DFT results

compound; case; theory; remark; result
α-quartz SiO2(0001) with a geminal silanol density of 9.7 nm⁻²; "Cl atom (in Cl3Hf; bonded to Hf; one of 3 alike) of the adsorbed product of the step O-H* + HfCl4 → O-HfCl3* + HCl, coverage 0.70 × 10¹⁴ cm⁻²"; r2SCAN ΔSCF on r2SCAN+rVV10 geometries; "its lab check passed, but had no case like this; the product may have lower forms"; binding energy Eb of the chlorine 2p3/2 level with respect to the vacuum level of the surface without adsorbates (calibrated to one measured line) 204.82 eV
bare Ru(0001); "Cl atom (in Cl3OW; bonded to W) of reacted WOCl4 (split into Cl3OW (on Ru) and Cl (on Ru)), coverage 0.99 per nm²"; RPBE ΔSCF on r2SCAN+rVV10 geometries; "its lab check passed, but had no case like this; other products may be lower"; Cl 2p3/2 BE (vs. EF, one-point calibration to experiment) 198.51 eV
amorphous Al2O3 bearing 7.2 OH groups per square nanometer; Cl atom (bonded to 3 F) of intact adsorbed ClF3, coverage 0.90 × 10¹⁴ cm⁻²; HSE06 ΔSCF on r2SCAN+rVV10 geometries; "its lab check passed, but had no case like this; one small patch, and a learned potential made the glass; the surface is metastable, as it has a lower form; at best metastable, as a reacted form is lower; less sure, as electrons probably drifted into a level that the hole pulls down; functionals disagree widely"; binding energy Eb of the chlorine 2p3/2 level with respect to the vacuum level of the surface without adsorbates (calibrated to one measured line) 210.15 eV
fluorine-passivated Si(100)-2×1 surface with a single F on every dimer atom; "Cl atom (bonded to Si of the surface; one of 2 alike) of reacted Cl2 (split into 2 × Cl (on Si)), coverage 0.85 × 10¹⁴ cm⁻²"; r2SCAN ΔSCF on r2SCAN+rVV10 geometries; other products may be lower; binding energy Eb of the chlorine 2p3/2 level with respect to the vacuum level of the surface without adsorbates (calibrated to one measured line) 205.41 eV
pristine Cu(111); "Cl atom (in Cl3Si; bonded to Si, and to Cu of the surface) of reacted SiCl4 (split into Cl3Si (on Cu) and Cl (on Cu)), coverage 1.14 × 10¹⁴ cm⁻²"; PBEsol ΔSCF on r2SCAN+rVV10 geometries; "its lab check passed, but had no case like this; other products may be lower"; Cl 2p3/2 BE (vs. EF, one-point calibration to experiment) 198.93 eV
pristine Ir(111); "Cl atom (in Cl3Hf; bonded to Hf, and to Ir of the surface) of the adsorbed product of the step HfCl4 → HfCl3* + Cl*, coverage 0.98 × 10¹⁴ cm⁻²"; PBEsol ΔSCF on r2SCAN+rVV10 geometries; "its lab check passed, but had no case like this; the product may have lower forms"; Cl 2p3/2 BE (vs. EF, one-point calibration to experiment) 198.75 eV
pristine NiSi(010) in the Pnma setting with b as the smallest lattice parameter; "Cl atom (in Cl4Si2; bonded to Si, and to Ni of the surface) of reacted Si2Cl6 (split into Cl4Si2 (on Ni and Si) and 2 × Cl (on Si)), coverage 0.89 × 10¹⁴ cm⁻²"; PBEsol ΔSCF on r2SCAN+rVV10 geometries; "its lab check passed, but had no case like this; the thin slab distorts; the surface is metastable, as it has a lower form; other products may be lower"; Cl 2p3/2 BE (vs. EF, one-point calibration to experiment) 199.07 eV
fluorinated m-HfO2(-111) slab with 18.3 F atoms per nm² of surface; "Cl atom (bonded to Mo; one of 2 alike) of intact adsorbed MoO2Cl2, coverage 0.76 × 10¹⁴ cm⁻²"; HSE06 ΔSCF on r2SCAN+rVV10 geometries; "its lab check passed, but had no case like this; the surface is metastable, as it has a lower form; a bond of the surface opens"; binding energy Eb of the chlorine 2p3/2 level with respect to the vacuum level of the surface without adsorbates (calibrated to one measured line) 206.20 eV
half-monolayer (2×1) phase of O in triply coordinated sites on Mo(110); "Cl atom (bonded to Ti; one of 2 alike) of intact adsorbed TiCl4, coverage 0.89 × 10¹⁴ cm⁻²"; PBEsol ΔSCF on r2SCAN+rVV10 geometries; "its lab check passed, but had no case like this; partly dissociated, with a bond stretched by over 18%; at best metastable, as a reacted form is lower"; Cl 2p3/2 BE (vs. EF, one-point calibration to experiment) 197.98 eV
pristine am-InGaZnO4 surface; "Cl atom (bonded to Si; Cl-Si 2.12 Å; one of 3 alike) of intact adsorbed Si2Cl6, coverage 0.86 × 10¹⁴ cm⁻²"; r2SCAN ΔSCF on r2SCAN+rVV10 geometries; "its lab check passed, but had no case like this; one small patch, and a learned potential made the glass; at best metastable, as a reacted form is lower"; binding energy Eb of the chlorine 2p3/2 level with respect to the vacuum level of the surface without adsorbates (calibrated to one measured line) 204.98 eV